First-principles data

r²SCAN run on Li2Mg3Sn2 (space group Ibam) finished: mean atomic volume = 22.3 Å3/atom
r²SCAN+rVV10 run on monoclinic Rh3MnS6 (space group P21) finished: mean atomic volume = 15.9 Å3/atom